4H-SiC, vanadium substitutional on silicon neighboring a missing silicon atom, 4H polytype, charge -2, spin 1/2, on the hexagonal site of Si and the quasi-cubic site of Si, about C1 symmetry, nucleus: C with 4 Si at 1.88 to 1.91 Å, 2.93 Å from the atom with the most spin by r²SCAN on HSE06 geometries (remark: the ground state is unsure; in a test radical the isotropic part was over 25% off the all-electron value) -> carbon-13 contact hyperfine coupling 16.9 MHz, ¹³C anisotropic hyperfine parameter b (A∥ = a + 2b) 5.91 MHz
cubic diamond (C), Al_C–Mg_C center, charge 0, spin 1/2, about Cs symmetry, nucleus: C with 4 C at 1.50 to 1.56 Å, 1.5 Å from the atom with the most spin, mean of 2 alike by PBEsol on HSE06 geometries -> carbon-13 contact hyperfine coupling -3.17 MHz, ¹³C anisotropic hyperfine parameter b (A∥ = a + 2b) 1.42 MHz, atomic spin population (Voronoi partitioning) 0.007 electrons